{"formula": "cyclo[CH(SiH3)CHCHCHCH](ads) on Mo5Si3(110), Si-terminated", "xc": "rev-vdW-DF2", "remark": "some starts fell apart, so it may be short-lived", "minimum bond length from adsorbed-species silicon to surface molybdenum [Å]": 2.47, "minimum bond length from adsorbed-species hydrogen to surface silicon [Å]": 1.82, "minimum bond length from adsorbed-species hydrogen to surface molybdenum [Å]": 1.82, "minimum bond length from adsorbed-species carbon to surface silicon [Å]": 1.96, "maximum Si–H bond distance in the adsorbate [Å]": 1.90, "d(Si–C) in the adsorbate [Å]": 1.94}
{"formula": "an O dangling bond (backed by one Ge) near the interface of GeO2 on Ge(110)", "case": "1.6 Å into the amorphous GeO2 from interface 1", "xc": "DFT-HSE06", "remark": "one site in one model; one charge is only metastable; the defect moves or rebonds away from this site; a nearby site is lower; a lower state of another sort isn't counted; its rebonding leaves an atom further out short of a bond; this method missed its lab check", "trap energy E_T − E_V for the +1/0 transition, referenced to the Ge valence band [eV]": -0.65}
{"formula": "breaking of the Ta-O bond in a cluster model of Ta2O5, TaO(OH)2-OTaO(OH)2, on reaction with H3PO4 in the aqueous phase", "case": "1 explicit waters added, 1 mol/L etchant, incoming group attaches to the metal first", "xc": "ωB97M-V/C-PCM//B3LYP-D4", "remark": "this method missed its lab check; includes the metal's uptake of water; the metal may hold too few waters; forms with a further bridge, which can be much lower, were left out", "free energy of the pre-reaction complex with respect to the isolated reactants at 25 °C [kJ mol⁻¹]": -44.7, "ΔG(INT1) at 25 °C relative to separated reactants (scissile bond intact, incoming non-water ligand coordinated to the metal) [kJ mol⁻¹]": -101.5, "G_rel of the second TS (H transfer and Ta–O bond formation, 25 °C, zero at the isolated reactants) [kJ mol⁻¹]": -96.0, "free energy of intermediate 2, with the bond unbroken and a new non-aqua ligand on the metal centre, relative to the isolated reactants at 25 °C [kJ mol⁻¹]": -125.7, "TS3 free energy vs. free reactants (Ta-O bond rupture, 25 °C) [kJ mol⁻¹]": -48.1, "Gibbs free energy change from the separated reactants to the product complex at 25 °C [kJ mol⁻¹]": -46.4}
{"formula": "H loss from N(CH3)2* to give CH3NCH2* and H* on the Si-terminated (110) facet of Mo3Si already carrying 11.8 O adatoms per nm²", "case": "surface cell area 1.35 nm²", "xc": "RPBE//rev-vdW-DF2", "remark": "the layer has a lower arrangement that the search missed; the surface itself rearranges", "transition-state energy relative to that on the clean surface, both referenced to the gas phase [eV]": -0.19}
{"formula": "the reaction NH3* → NH2* + H* on Rh(111) precovered with 3.0 PF3 per nm²", "case": "1.01 nm² cell", "xc": "r2SCAN+rVV10//rev-vdW-DF2", "remark": "not checked against measurements; the slab's lower magnetic state isn't used", "reaction energy with each species adsorbed separately [eV]": 0.13}
{"formula": "non-crystalline Al3O3N", "case": "one Ne atom, lowest-energy interstitial site of one cell, centre 2.24 Å from the nearest pristine host atom, shortest contact with the host Ne···O 2.38 Å, static configuration", "xc": "r2SCAN+rVV10", "remark": "a learned potential made the glass", "Ne Bader charge [e]": -0.07, "maximum host-atom displacement [Å]": 0.22, "distortion energy of the glass matrix [eV]": 0.17}
{"formula": "CdS", "sg": "F-43m", "case": "in tension along [100], other stresses relaxed", "xc": "DFT-r2SCAN", "remark": "past the first instability in r2SCAN", "true axial stress σ_t under 55% tensile strain [GPa]": 24.0, "true axial stress σ_t under 57.5% tensile strain [GPa]": 22.4}
{"formula": "amorphous In-Ga-O with In:Ga = 3:1", "case": "H atom (of a hydroxyl; nearest O at 0.975 and 2.14 Å; its O has In at 2.15 Å (which has 5 O), In at 2.34 Å (6 O), In at 2.37 Å (6 O)) at interstitial H (charge -1; as a hydroxyl; nearest metals In at 2.5 Å, In at 2.5 Å, In at 2.8 Å, In at 3.0 Å and In at 3.3 Å)", "xc": "DFT-r2SCAN", "remark": "such values missed their lab check, which had only other elements; a learned potential made the glass; it may ionize in a larger cell; metals trap two of the electrons, and in HSE06 such forms are almost never as stable as charge +1; includes a lasting rearrangement of the glass", "electric quadrupole coupling constant C_Q of the ²H nucleus [MHz]": 0.272, "quadrupolar asymmetry": 0.01}
{"formula": "H-covered Ge(001)-2×1", "case": "reaction SnCl2(g) + H* → SnHCl2* (insertion in a surface bond) at a surface Sn atom next to Ge, 2.56 nm² cell", "xc": "r2SCAN+rVV10", "remark": "not checked against measurements", "activation barrier from the adsorbed state [eV]": 1.22, "apparent barrier referenced to separated reactants [eV]": 0.37, "E_a,rev [eV]": 1.24, "overall energy barrier (largest rise from any state to a later one) [eV]": 1.22}
{"formula": "OH-terminated α-cristobalite SiO2(101) bearing 4.9 single Si–OH groups per square nanometer", "case": "C atom (in C4H10GaO3; bonded to 3 H and C) of the adsorbed product of the step O-GaEt2* + O3 → O-GaEt(CH2CH2-OOOH)* (earlier: GaEt3 binds at O-H and loses Et as C2H6), 0.61 nm⁻² coverage", "xc": "PBEsol ΔSCF on r2SCAN+rVV10 geometries", "remark": "its lab check passed, but had no case like this; the product may have lower forms", "binding energy E_b of the carbon 1s level with respect to the vacuum level of the surface without adsorbates (calibrated to one measured line) [eV]": 290.19}
{"formula": "uncovered W(110) substrate", "case": "one impact of a neutral 50 eV Ar atom, incident angle 75° (0° = normal), undeflected path 1.83 Å from one W and 1.43 Å from a second, both in the topmost layer, sample at 0 K, frame with the highest force on the projectile", "xc": "r2SCAN molecular dynamics", "remark": "one trajectory, not a mean", "total force on the impinging particle [eV/Å]": 11.5, "projectile distance to the closest tungsten atom [Å]": 2.03, "depth of the projectile relative to the highest host atom (positive below, negative above) [Å]": -1.80, "kinetic energy of the projectile [eV]": 45.94}
{"formula": "alpha-GaN", "case": "nearest-neighbor Ca(Ga)–As(N) pair, charge 0, spin 1/2, about C3v symmetry, nucleus: As with 3 Ga at 2.28 Å and 1 Ca at 2.63 Å, part of the defect and with the most spin", "xc": "PBEsol on HSE06 geometries", "remark": "the isotropic part lacks core polarization; in a test radical the isotropic part was over 25% off the all-electron value", "isotropic hyperfine coupling to arsenic-75 [MHz]": 4.66, "⁷⁵As anisotropic hyperfine constant b (A∥ = a + 2b) [MHz]": 193}
{"formula": "added carbon atom in amorphous W36Si14N50", "case": "in one cell, at the most stable site, with nearby atoms Si 1.88, W 2.07, W 2.16, W 2.16, W 2.26 Å away, without zero-point energy", "xc": "DFT-r2SCAN", "remark": "not checked against measurements; a cell of the glass isn't fully settled; a most stable site has a host atom moved to another place, and a lower one may have been missed; a learned potential made the glass", "solution energy per atom at the lowest-energy site, referenced to diamond [eV]": -0.35}
{"formula": "fluorinated (10-10) facet of wurtzite-phase ZnO carrying 11.9 F per square nanometre", "case": "ligand transfer F* + MoO2Cl2 → Cl* + MoO2FCl, which hands Cl to a top Zn atom (originally bonded to 4 F and 1 O), 1.34 nm² surface cell", "xc": "r2SCAN+rVV10", "remark": "other bonds change too; the surface is metastable, as it has a lower form", "interatomic Cl-Zn distance in the activated complex (bond made by the reaction) [Å]": 2.26, "interatomic Mo-F distance in the activated complex (bond made by the reaction) [Å]": 2.64, "molybdenum-chlorine distance in the transition-state geometry, for the bond that breaks [Å]": 3.12, "minimum possible magnitude of the TS imaginary frequency [cm^-1]": 23}
{"formula": "amorphous Ga2O3 (a-Ga2O3)", "case": "Ga atom (bonded to 4 O; 3.37 Å from the defect) at an O vacancy with one H 2.3 Å away (charge -1; as H on metal; the missing O was bonded to 3 Ga; the metals nearest to the vacant site are Ga at 1.0 Å, Ga at 1.7 Å, Ga at 3.0 Å, Ga at 3.5 Å and Ga at 3.6 Å)", "xc": "DFT-r2SCAN", "remark": "such values missed their lab check; a learned potential made the glass; metals trap two of the electrons; includes a lasting rearrangement of the glass; the sign means little, as η is near 1", "gallium-71 quadrupolar coupling C_Q [MHz]": -17.7, "quadrupolar asymmetry": 0.92}
{"formula": "carbon-doped oxide (SiCOH) with one CH3 for every three Si (amorphous Si30C10O55H30 model)", "case": "reaction Si-CH3 + HBr → Si-Br + CH4 of one molecule with one Si-CH3 bond, one typical bond, r = 1.83 Å, θ(Si–C–X) = 110°/111°/111°, nearest neighbors of attacked Si: 3 O and 1 C, of leaving C: 3 H and 1 Si", "xc": "r2SCAN+rVV10", "remark": "this method missed its lab check on reaction energies; the glass is a bond-switching model", "reaction energy (relative to the gas-phase molecule and pristine glass, by-product in the gas phase, negative if exothermic) [eV]": -0.93}